First-principles data

crystal  space group  system  functional  remark  result
non-crystalline In–Ga–Zn oxide with [In]:[Ga]:[Zn] = 5:1:6  -  In atom (bonded to 6 O; 2.70 Å from the defect) at an O vacancy holding two H (charge +2; as one H on metal and a hydroxyl; the missing O was bonded to 1 In, 1 Ga and 1 Zn; nearest metals Zn at 1.7 Å, Ga at 2.0 Å, In at 2.8 Å, Zn at 3.3 Å and Zn at 3.3 Å)  LAK on r2SCAN geometries  such values missed their lab check, which had only other elements; a learned potential made the glass  ¹¹⁵In NQCC (C_Q) -149 MHz
beta-Si3N4  P6_3/m, no. 176  defect pair of a P-on-Si substitution and a N vacancy, charge -1, spin 1/2, on the N site with 3 Si at a mean 1.74 Å, about C1 symmetry, nucleus: Si with 4 N at 1.72 to 1.74 Å, 5.4 Å from the atom with the most spin  HSE06 hybrid DFT  this charge is never the stable one; the isotropic part lacks core polarization  isotropic ²⁹Si hyperfine parameter A_iso -30.4 MHz; anisotropic ²⁹Si hyperfine constant b (A∥ = a + 2b) -1.61 MHz
dissociative (e,2e) reaction of gas-phase WH2F leading to neutral WHF and the H⁺ ion  -  -  ωB97M-V//ωB97X-D3(BJ)  not checked against measurements  thermodynamic threshold (T = 0 K) 16.52 eV
amorphous MoO3 with 4.1 OH per nm² (a model of molybdenum's native oxide) versus amorphous SiO2 with 4.1 OH per nm²  -  initial uptake of bis(acetylacetonato)dicarbonylruthenium with no inhibitor, precursor at 10 Pa  transition-state theory on r2SCAN+rVV10 (no better than guessing on published processes)  this method missed its lab check on sticking probabilities; first steps on ideal surfaces, not a film's selectivity; one patch of a glass that a learned potential made; the limits are for a further step that takes 1 s or no time; the slab has a lower form; this approach missed its lab check on selectivity; uptake on SiO2 is rough; uptake on oxidised Mo is rough  lower limit of the base-10 logarithm of the rate of uptake on oxidised Mo relative to that on SiO2 at 150 °C 1.8; upper limit of the base-10 logarithm of the uptake rate on oxidised molybdenum relative to SiO2 at 150 °C 6.9
rhombohedral LiTaO3  R3c, no. 161  LiNbO3 prototype, fully relaxed shear in the (01-12)[01-1-1] slip system  r2SCAN meta-GGA  -  small-strain shear modulus 87 GPa
otherwise clean Si0.5Ge0.5(001)(2×1) of an unrelaxed epilayer lattice-locked to silicon, −2.0% biaxial strain  -  reaction Cl* + H* → HCl(g) (recombinative desorption) at neighbouring atoms of two dimers in one row (Si-Cl and Si-H), lateral cell area of 2.36 nm²  transition-state theory on r2SCAN+rVV10  this method missed its lab check on barriers; one random arrangement of the alloy; the products lie above the transition state; the saddle may be that of another motion  log10 of the rate constant in s⁻¹ at 400 °C -2.9; log10 of the rate constant in s⁻¹ at 600 °C 1.1; log10 of the rate constant in s⁻¹ at 800 °C 3.6; log10 of the rate constant in s⁻¹ at 1000 °C 5.3
the gas-phase reaction BiH2(hmds) → BiH + SiMe3(NHSiMe3)  -  hmds: bis(trimethylsilyl)amido  transition-state theory on CCSD(T)//PBE0-D3(BJ)  not checked against measurements; the products need a change of spin  log10 k_uni (s⁻¹) in the high-pressure limit at 200 °C -1.8; log10 k_uni (s⁻¹) in the high-pressure limit at 300 °C 0.8; log10 k_uni (s⁻¹) in the high-pressure limit at 400 °C 2.6
surface reaction SiH2Cl2_ads → SiH2Cl_ads + Cl_ads on single-crystal Rh(211)  -  -  rev-vdW-DF2  this method missed its lab check; it probably has a faster way to split; the saddle is mainly another motion than the bond's breaking; further bonds break past the saddle  activation energy from the adsorbed reactant 0.04 eV; transition-state level on the energy profile, with the gas-phase reactant as zero -0.84 eV
the reaction Mo(NH)F4* → MoNF4* + H* on Mo/N-terminated β-Mo2N(001)  -  -  RPBE//rev-vdW-DF2  this method puts whole depositions too far uphill  energy of reaction with all species adsorbed separately 0.18 eV
loss of one O atom from adsorbed MoOF to the Mo(110) surface, leaving MoF* and O*, at a carbon precoverage of 8.9 atoms per nm²  -  lateral cell area: 1.12 nm²  rev-vdW-DF2  this method missed its lab check on clean surfaces' barriers; the layer has a lower arrangement that the search missed; the surface itself rearranges; the layer rearranges into a higher form than its reference, and a lower one may exist; may include a further rebuilding of the surface  ETS(covered) − ETS(clean), both relative to the gas phase -1.39 eV
a free-standing (001) film of 6 cation layers cut from tetragonal (P42/nmc) HfO2  -  indexed on a 3.6 × 3.6 × 5.2 Å cell, with 2 NH3 taken up on each face per 25 Å² cell  LDA on r2SCAN+rVV10 geometries  not checked against measurements; it may have no barrier to the lower form; sensitive to the arrangement of H; only metastable  abs(E_vac(top face) − E_vac(bottom face)) 0.01 eV
θ-Al2O3  -  F-on-O substitution, charge 0, spin 1/2, on the O site with 3 Al at a mean 1.79 Å, about Cs symmetry, nucleus: O with 3 Al at 1.75 to 1.87 Å, 1.75 Å from the atom with the most spin, mean of 2 alike  r2SCAN on HSE06 geometries  this charge is never the stable one; in a test radical the isotropic part was over 25% off the all-electron value  ¹⁷O isotropic hyperfine coupling constant -71.3 MHz; anisotropic part b of the ¹⁷O hyperfine interaction (A∥ = a_iso + 2b) -6.47 MHz